DFT results

With r2SCAN+rVV10, we obtain for the etch step (*O)2(*S)SiF + H(g) → (*O)2SiHF + *S• (H• breaking the Si-S back bond, from the Si side; S in place of one of the site's O neighbours) on α-cristobalite SiO2(101) with 4.9 single silanols per nm² (1.63 nm² cell) an outward supercell dipole with surface-bound products minus that of the starting surface of 0.06 e Å. Calculations on HCN* → CH* + N* on Pt(111) with r2SCAN+rVV10//rev-vdW-DF2 (remark: not checked against measurements) yield a Δ$_{r}$E for separately adsorbed species of -0.75 eV. Calculations on the reaction Rh(CH2CHCH)* → Rh* + CH2CHCH* on Al/Rh-terminated RhAl(110) precovered with 11.9 Al per nm² (1.01 nm² cell) with r2SCAN+rVV10//rev-vdW-DF2 (remark: the same calculation in rev-vdW-DF2 missed its lab check on clean surfaces' barriers; the saddle has no imaginary mode on a rigid slab; the surface itself rearranges; it binds differently on the clean surface) yield a change in apparent activation energy relative to the clean surface, both measured from the gas phase of -3.08 eV. Calculations on a lanthanum substitutional in Re (rhenium) in #194 with RPBE on r2SCAN geometries (remark: not checked against measurements; may not be converged with the cell's size) yield an E$_{sol}$(La) vs. bulk La of 3.96 eV. Calculations on gold in an interstitial position in ordered Ga$_{0.25}$Al$_{0.75}$P in #215 (an ordered alloy) with HSE06 hybrid DFT (remark: a lower state may be missing; spin-orbit coupling matters here, and is left out; less sure for a partly filled d or f shell; this method missed its lab check) yield a transition level ε(1+/1-) measured from the VBM of 1.71 eV and a transition level ε(1+/1-) measured down from the CBM of 0.59 eV. Calculations on an O atom (bonded to 2 In and 1 Ga; 3.77 Å from the defect) at an O vacancy holding two H (charge 0; as two H on metals; the missing O was bonded to 3 In and 1 Ga; nearest metals Ga at 2.1 Å, In at 2.2 Å, In at 2.2 Å, In at 2.3 Å and In at 3.6 Å) in In-Ga-O in the amorphous phase (In:Ga at. ratio 3:1) with r2SCAN meta-GGA (remark: such values missed their lab check; a learned potential made the glass) yield a C_Q(¹⁷O) of 6.30 MHz and an electric field gradient asymmetry parameter of 0.52. With HSE06 on r2SCAN geometries, we obtain for an In atom (bonded to 6 O; 3.79 Å from the defect) at an O vacancy (charge 0; the missing O was bonded to 3 In; nearest metals In at 1.7 Å, In at 2.1 Å, In at 3.4 Å, In at 3.6 Å and In at 3.8 Å) in In-Zn-O in the amorphous phase (In:Zn at. ratio 2:1) (remark: such values missed their lab check, which had only other elements; a learned potential made the glass; it may ionize in a larger cell; the sign means little, as η is near 1) a ¹¹⁵In quadrupolar coupling constant C_Q of -128 MHz. Calculations on a nitrogen substitutional on oxygen adjacent to an aluminum substitutional on germanium in α-quartz germanium dioxide in #152 (charge 0, spin 1, about C1 symmetry, nucleus: O with 2 Ge at 1.74 Å, 3.05 Å from the atom with the most spin) with HSE06 hybrid DFT yield a PAW-sphere p spin population of the atom of 0.008 electrons. With harmonic transition-state theory on RPBE//rev-vdW-DF2, we obtain for the reaction SiH3CH3* → CH3* + SiH3* on Co/Si-terminated CoSi(100) precovered with 1.9 (Cp) per nm² (1.56 nm² cell) (remark: it may split as it lands) a log10 of the forward rate constant in s⁻¹ at 200 °C of -1.5, a log10 of the forward rate constant in s⁻¹ at 300 °C of 0.8 and a log10 of the forward rate constant in s⁻¹ at 400 °C of 2.5. Calculations on polar orthorhombic (Pca21) HfO$_{2}$ with Ce on 6.25% of the cation sites ((001) film at +1% biaxial strain, one quasi-random Hf30Ce2O64 cell, uniform polarization reversal with oxygen crossing the cation planes, through Pbcm) with r2SCAN+rVV10 (remark: this method missed its lab check; real films switch at far lower fields) yield an ideal coercive field from the steepest point of the switching energy profile, forward of 16.6 MV/cm and an E$_{c}$,int from the path's maximum slope, backward direction of 16.6 MV/cm. With DD-PBE0 on HSE06 geometries, we obtain for Zn on Al's site next to interstitial H in α-Al2O3 in R-3c (charge -1, spin 1/2, about C3 symmetry, nucleus: Al with 6 O at 1.85 to 1.98 Å, 3.68 Å from the atom with the most spin, mean of 3 alike) (remark: this charge is never the stable one; the isotropic part lacks core polarization) a ²⁷Al isotropic hyperfine coupling constant of 4.88 MHz and an axial part b of the aluminum-27 hyperfine interaction (A∥ = A$_{iso}$ + 2b) of 0.65 MHz. With HSE06 hybrid DFT, we obtain for a palladium substitutional on gallium in wurtzite gallium nitride in #186 (charge +1, spin 1, about C3v symmetry, nucleus: N with 4 Ga at 1.93 to 1.95 Å, 4.92 Å from the atom with the most spin, mean of 6 alike) an isotropic part of the nitrogen-14 hyperfine tensor of 1.55 MHz, a nitrogen-14 anisotropic hyperfine parameter (A∥ − a)/2 of 0.60 MHz, a quadrupolar coupling constant C$_{Q}$ for nitrogen-14 of 0.11 MHz, an asymmetry parameter η of 0.53, a local spin population from Voronoi analysis of 0.021 electrons and a local s-channel spin population (PAW-sphere projection) of 0.001 electrons.